Calculations on an adlayer of Me-amd on Ni-terminated δ-Ni2Si(100) (axes b < a < c) (1.05 nm² cell, Me-amd: N,N'-dimethylacetamidinate) with RPBE//rev-vdW-DF2 (remark: not checked against measurements; the surface itself rearranges; a forced packing, past saturation) yield a mean energy of formation per adspecies at a surface density of 4.8 nm⁻², relative to CH<sub>4</sub>(g), NH<sub>3</sub>(g) and H<sub>2</sub>(g) of 6.89 eV.
Calculations on the aqueous oxidation of the In-As bond of In(OH)2(H2O)-AsH2 (a cluster model of InAs) by H2O2 (3 further explicit waters, etchant at 1 mol/L, multistep oxidation) with B3LYP-D4/C-PCM (remark: this method missed its lab check; B3LYP-D4 and ωB97M-V disagree, so the saddle may be misplaced; the metal has fewer neighbors than in many solids, so may react far more easily than its film; the metal may hold too few waters; ωB97M-V's barriers on metals are below measured ones) yield a rise in G at 25 °C evaluated between the same two points as the ωB97M-V barrier of 95.5 kJ/mol.
With PBEsol on rescaled r2SCAN geometries, we obtain for a free-standing 0.84 nm thick (001) film of nickel monosilicide (NiSi) [No. 62] (12 atomic layers thick, terminated on each side by Si 0.59 Å above the next Ni plane before relaxation, current in the [010] direction at 300 K) (remark: not checked against measurements; a slightly lower magnetic state may exist) a ballistic conductance per width G/W at -0.2 eV relative to the Fermi level of 6.61 G₀/nm, a ballistic conductance per width G/W at -0.1 eV relative to the Fermi level of 6.67 G₀/nm, a ballistic conductance per width G/W at +0.1 eV relative to the Fermi level of 7.60 G₀/nm and a ballistic conductance per width G/W at +0.2 eV relative to the Fermi level of 6.99 G₀/nm.
Calculations on the reaction N-H* + SiH(NMe2)3 → N-SiH(NMe2)2* + HNMe2 (first ligand exchange) on Si(100)-(2×1), with one NH2 and one H on each dimer, and every NH2 on the same side of the row (1.18 nm² cell) with HSE06-D3(BJ)//r2SCAN+rVV10 (remark: r2SCAN+rVV10 missed its lab check on barriers) yield an activation energy E<sub>a</sub> measured from the adsorbed state of 1.28 eV, a TS energy relative to isolated reactants of 0.60 eV, a ΔE‡_rev (adsorbed products → TS) of 1.46 eV and a largest energy rise from any state to any later state along the reaction coordinate, including product desorption of 1.28 eV.